## NiSi3 (P-3m1)
DFT (r2SCAN) results
V/N: 15 Å³ per atom

## Cu2SiO4 (P42/nnm)
r2SCAN+U results
shear modulus μ: 31 GPa
elastic modulus (E): 85 GPa